Simulation summary

Si–H bond cleavage in the silicon cluster model Si(SiH3)3-H by OH⁻ in aqueous solution (microsolvated with 1 extra explicit H₂O, c(etchant) = 1 mol L⁻¹, associative mechanism, an alternative to the lowest path found) was studied in ωB97M-V/C-PCM//B3LYP-D4 (remark: this method missed its lab check; with so few waters the barrier may be far off), where its Gibbs free energy barrier at 25 °C (largest rise from the reactants or any preceding minimum) equals 46.6 kJ/mol.
Within HSE, H interstitial close to the Ge(001)/HfO2 interface (3.9 Å from interface 1 into the Ge, upper Ge(001)–HfO2 interface, q = +1: bonded to 1 Ge, q = -1: bonded to 1 Ge) (remark: one site in one model; one charge is only metastable; includes a wider rearrangement of the stack; not converged with the cell's size; its depth differs with its charge; this method missed its lab check; includes rebonding) is found to have a mass-weighted atomic displacement on charge capture or emission, ΔQ (+1/-1) of 34.0 amu^½ Å.
Cleavage along a (100) plane doped with Pd at Cu sites in copper (space group Fm-3m) (Γ_Pd = 3.92 nm⁻² (1 per 4 primitive 2D cells), cell charge q = 0, cleaved between atomic planes spaced by 1.79 Å) was studied in r2SCAN+rVV10 on r2SCAN geometries (remark: not checked against measurements), where its relaxed work of separation W_sep (both surfaces combined) equals 4.02 J/m^2.
Within HISS, the (P(Si) + O(i)) complex in alpha-quartz silica (total spin moment of 1 μB in the 0 charge state and 0 μB in the -1 charge state, with a metastable structure in the 0 charge state) (remark: one vibration describes it poorly; from an extrapolated curve; such barriers missed their lab check, and real ones can be far lower) is found to have a ΔE_b for hole capture, q = -1 (classical, from potential energy curves along the configuration coordinate) of 0.53 eV.